First-principles data

According to r²SCANh, Rb2LiCuGa2Al2S8 (space group C2/c) has a calculated energy gap of 2.85 eV.
According to r²SCAN+U, Mg8CdMo15O32 (space group #8) has a formation energy with respect to competing phases of 20 meV atom⁻¹.
According to DFT-r2SCAN, the Cs4Ta3VN8(101) surface (space group #81) (remark: may be polar) has an E_surf of 1.35 J m⁻².
At the DFT-r2SCAN level, Cs2Pd3Se4 (space group Fmmm) shows a ΔE_f of -0.87 eV/atom.
At the DFT-PBEsol level, Nb2S (space group #129) shows a modulus of rigidity (G) of 67 GPa and a Young's modulus of 169 GPa.
According to r²SCAN+D4, ThGeSe3 (space group P21/m) has an atomic volume of 25.8 Å³ per atom.
At the r²SCANh level, Zn15SnS16 (space group #156) shows a magnetization M of 0.00 μB per atom.
According to RPBE, NiSi2 (space group Fm-3m) (remark: +0.27 eV on another face) has a RPBE-calculated hydrogen adsorption energy ΔE_H* of -0.16 eV.
According to DFT-r2SCAN, Pt10As3Te17 (space group #8) (nonmagnetic calculation) has an atomic volume of 24.9 Å³ per atom.
At the DFT-r2SCAN level, MnW6O12 (space group R-3) shows a ΔE_f of -1.99 eV/atom.
At the r²SCAN+U level, SrLaMnSbO6 (space group #7) shows a modulus of rigidity (G) of 64 GPa and a Young's modulus of 167 GPa.
At the DFT-r2SCAN level, Vac_Se (q = 0) in Sr3SnSeS3 (space group #8) shows a change in total cell magnetization due to one vacancy of 0.00 μB.
According to r²SCAN+rVV10, Sr4Mg3NiO4 (space group #115) has an atomic volume of 17.8 Å³ per atom.
According to r²SCAN+rVV10, HfSn2O4 (space group #135) has a calculated density of 6.73 g/cm³, a formation energy with respect to competing phases of 98 meV atom⁻¹ and a cohesion energy of 5.97 eV/atom.
According to DFT-r2SCAN, ZnBeS2 (space group #31) has a calculated density of 3.41 g/cm³, a formation energy with respect to competing phases of 25 meV atom⁻¹ and a cohesion energy of 3.87 eV/atom.
According to r²SCAN+rVV10, Li3TaSe4 (space group #215) has a calculated density of 3.63 g/cm³, a formation energy with respect to competing phases of 51 meV atom⁻¹ and a cohesion energy of 4.12 eV/atom.
At the DFT-r2SCAN level, the AgSi2P3(11-1) surface (space group #9) (remark: may be polar) shows an E_surf of 0.75 J m⁻².
At the r²SCAN+rVV10 level, La4YON4 (space group #166) shows a magnetization M of 0.00 μB per atom.
According to r²SCAN+U, Ba3Mo2O9 (space group #167) has a modulus of rigidity (G) of 27 GPa and a Young's modulus of 72 GPa.
At the band alignment in G0W0 (on r²SCAN's bands) level, the (100) surface of Hg2(S3)(SO4) (space group P-1) (remark: the crystal distorts in a learned potential) shows an ionisation energy of the most stable surface (G₀W₀) of 6.54 eV and a G0W0 electron affinity of 3.93 eV.
At the DFT-r2SCAN level, Ti2Ta2O9 (space group #15) shows a bulk modulus of 129 GPa.
At the DFT-r2SCAN level, the KHf2S4(201) surface (space group #11) shows an E_surf of 0.42 J m⁻².
According to a search for hops corrected in HSE06 (with a learned potential, which alone relaxed some or all structures), Lu3ScO6 (space group #148) (ion: Cu, by: interstitial, directions: 1) has a HSE06-calculated migration energy E_m of Cu_i along the easiest route of 1.53 eV.
According to DFT-r2SCAN, GdTiNbO6 (space group Pna21) (remark: the magnetic order is undecided) has a largest atom-resolved magnetic moment of 6.88 μB, a μ_0M_s of 0.00 T and a magnetic energy difference ΔE = E_other − E_FM (lowest-energy other order) of -1 meV per magnetic atom.
At the DFT-r2SCAN level, Mn5GaB2 (space group #140) shows a bulk modulus of 135 GPa.
According to the study of a defect in HSE06 (with r²SCAN's lattice and size correction), interstitial H in Ga3Al4SbAs6 (space group Imm2) has a donor level below the CBM (HSE06) of 1.05 eV, an acceptor transition level of the defect above the valence band maximum (HSE06) of 0.35 eV, an ionisation energy of the defect's deepest level with respect to the nearer band edge (HSE06) of 0.35 eV and a formation energy of interstitial H⁺ at the valence band maximum (HSE06, relative to H2 gas) of 1.68 eV.
At the HSE06+D3 level, Sr2SnS3 (space group #164) shows a calculated smallest valence-to-conduction band separation at the same k-point of 2.23 eV, a calculated band gap with SOC of 2.19 eV, a calculated density of 4.23 g/cm³ and a formation energy with respect to competing phases of 69 meV atom⁻¹.
At the r²SCAN+rVV10 level, Li2Mg2Sb2H (space group #111) (nonmagnetic calculation) shows a ΔE_f of -0.56 eV/atom.
According to r²SCAN+U ΔSCF, scaled to measurement, Ba3CaMgSi2N6 (space group P-1) has an estimated position of the lowest-energy 4f–5d absorption of trivalent cerium of 1.59 eV.
At the PET-MAD corrected by r²SCAN, by classical dynamics level, Cu29Se16 (space group #2) shows a log Cu tracer diffusivity (or upper bound) in the defect-free crystal at 600 K of -5.40 log₁₀ of cm²/s.
According to r²SCAN+rVV10, the (0001) surface of Sn2SbSe6 (space group P-31m) has a vacuum work function of 5.56 eV.
At the DFT-PBEsol level, Bi2Mg4O9 (space group #165) shows a ΔE_f of -1.91 eV/atom.